1. SnS, doped with 10^19.9 cm⁻³ Na, grown at 700 °C with anion share 1: HSE (33% exact exchange) acceptor binding energy 0.00140 eV
2. 10^19.7 cm⁻³ Mg-doped CuGaO2 from growth at 650 °C, Cu share 1 and anion share 0.6: VASP (PBEsol with hybrid band edges) acceptor binding energy 0.452 eV
3. magnesium-doped Ga2O3 with a dopant concentration of 10^18 cm⁻³, annealed at 700 °C after growth at 800 °C, an anion share of 1 and a hydrogen partial pressure of 10^−2 bar: VASP (PBEsol with hybrid band edges) (remark: hydrogen from H2 or its compound with the anion, whichever gives it the lower chemical potential) acceptor binding energy 1.14 eV
4. niobium-doped WSe2 with a dopant concentration of 10^20.6 cm⁻³, annealed at 425 °C after growth at 1100 °C, an anion share of 0.3 and a hydrogen partial pressure of 10^−3.5 bar: HSE06 with PBEsol spin-orbit shift acceptor binding energy 0.139 eV